ceria (Fm3̄m, cubic), fluorite structure, (001)[110] shear, other stress components relaxed | r²SCAN (remark: past the first instability in r2SCAN) | E_strain at shear strain γ = 24.5% 121.6 meV/atom | E_strain at shear strain γ = 28% 152.3 meV/atom | E_strain at shear strain γ = 29.8% 168.0 meV/atom | E_strain at shear strain γ = 31.5% 182.9 meV/atom | E_strain at shear strain γ = 35% 211.7 meV/atom